We ran r2SCAN meta-GGA on aluminum at the silicon position (site 4 of 4) in TiSiC2 [P3m1] (1 in 12) (remark: doubtful) and found that its total magnetic moment per cell is 0.359 μB and its maximum atom-resolved spin moment is 0.034 μB.